Compound & Space group & Functional & Result \\
\hline
CoAuSe2 & P63/mmc & r²SCAN & interband transition threshold 1.00 eV; solar absorptance αs (opaque) 58 %; T_lum (film thickness 10 nm) 29 %; spectral width of the hyperbolic regime 0.00 eV; absorptive part ε2 of the interband dielectric function averaged from 800 to 2500 nm 3.2 \\
CrFeRuGe & F-43m & r²SCAN & interband transition threshold 0.42 eV; solar absorptance αs (opaque) 42 %; T_lum (film thickness 10 nm) 13 %; absorptive part ε2 of the interband dielectric function averaged from 800 to 2500 nm 27 \\
DyH3 & P-3c1 & r²SCAN & interband transition threshold 2.07 eV; solar absorptance αs (opaque) 76 %; T_lum (film thickness 10 nm) 74 %; spectral width of the hyperbolic regime 0.00 eV; absorptive part ε2 of the interband dielectric function averaged from 800 to 2500 nm 0.00 \\
CaCuP & P63/mmc & r²SCAN & interband transition threshold 1.80 eV; solar absorptance αs (opaque) 60 %; T_lum (film thickness 10 nm) 22 %; spectral width of the hyperbolic regime 0.00 eV; absorptive part ε2 of the interband dielectric function averaged from 800 to 2500 nm 0.02 \\